{"formula": "C16H30Si2", "sg": "P-1", "xc": "r2SCAN+rVV10", "Si 3p orbital occupancy per atom": 1.9, "C 2p orbital occupancy per atom": 3.4, "band center ε_2p − E_VBM of occupied C states [eV]": -4.58, "H 1s orbital occupancy per atom": 0.6, "band center ε_1s − E_VBM of occupied H states [eV]": -4.75}
{"formula": "Ga3Al2P3S3", "sg": "Pmm2", "xc": "DFT-r2SCAN", "elastic stiffness constant C11 [GPa]": 145, "elastic stiffness constant C12 [GPa]": 13.3, "elastic stiffness constant C13 [GPa]": 39.8, "elastic stiffness constant C22 [GPa]": 123, "elastic stiffness constant C23 [GPa]": 36.1, "elastic stiffness constant C33 [GPa]": 91.5}
{"formula": "Cs3NaPu2Cl9", "sg": "P-3m1", "xc": "r2SCAN+U", "average Cs Bader charge [e]": 0.90, "average Na Bader charge [e]": 0.88, "average Pu Bader charge [e]": 1.82, "average Cl Bader charge [e]": -0.80}
{"formula": "ZrSe2Br2", "sg": "C2/m", "xc": "r2SCAN+rVV10", "cell volume per atom [Å^3/atom]": 27.5}
{"formula": "CaCuBi2", "sg": "P4/nmm", "xc": "r2SCAN+rVV10", "cell volume per atom [Å^3/atom]": 25.3}
{"formula": "Sc2SbSe", "sg": "R-3m", "xc": "DFT-r2SCAN", "absorptive part ε_2 of the interband dielectric function averaged from 800 to 2500 nm": 8.1}
{"formula": "C10H20O2", "sg": "P21", "xc": "r2SCAN + spin-orbit coupling", "energy separation of the spin-split valence bands [meV]": 2, "conduction-electron spin splitting [meV]": 0.00}
{"formula": "SrIrPdSn2", "sg": "P4/nmm", "xc": "DFT-r2SCAN", "cell volume per atom [Å^3/atom]": 22.6}
{"formula": "Pd7AlP2Te2", "sg": "I4/mmm", "xc": "DFT-r2SCAN", "product of resistivity and electron mean free path along the least favourable axis [×10⁻¹⁶ Ω m²]": 57.0}
{"formula": "Cs2KSbCl6", "sg": "P21/c", "xc": "r2SCAN+rVV10", "Sb 5p orbital occupancy per atom": 1.9, "Cl 3p orbital occupancy per atom": 5.6, "band center ε_3p − E_VBM of occupied Cl states [eV]": -2.10}
{"formula": "RbCrP2S7", "sg": "C2", "xc": "r2SCAN shifted to the HSE06 gap", "direct absorption edge (α = 1 μm⁻¹) [eV]": 3.14, "calculated energy difference ΔE (absorption onset minus band gap) [eV]": 0.06, "direct absorption edge (α = 10 μm⁻¹) [eV]": 3.50, "absorption coefficient at 589 nm from direct transitions [per μm]": 0.00, "η_max of an ideal 0.5 μm thick solar cell (direct transitions only) [%]": 3.1}
{"formula": "CsLaTe2", "sg": "P63/mmc", "xc": "DFT-HSE06", "calculated band gap [eV]": 2.26}
{"formula": "SrMg9Cu3", "sg": "C2/m", "xc": "DFT-r2SCAN", "interband ε_2 at 3 eV": 6.1, "interband ε_2 at 5 eV": 1.8}
{"formula": "Li2CuMgF6", "sg": "P1", "xc": "DFT-r2SCAN", "electron DOS mass m_de [m0]": 20, "N_C (300 K) [per cm³]": 2.2e+21, "E(next same-spin CB) − E(lowest CB) [eV]": 3.81, "energy distance to the bottom of the conduction band of opposite spin [eV]": 3.82, "hole density-of-states effective mass [m0]": 21, "effective density of states in the valence band at 300 K [per cm³]": 2.4e+21}
{"formula": "Hf3Ga2Al4", "sg": "C2/m", "xc": "DFT-r2SCAN", "product of resistivity and electron mean free path along the least favourable axis [×10⁻¹⁶ Ω m²]": 34.8}
{"formula": "Y8Ge3TeSe4", "sg": "R-3m", "xc": "r2SCAN+rVV10", "N(E_F) [per eV per atom]": 0.22}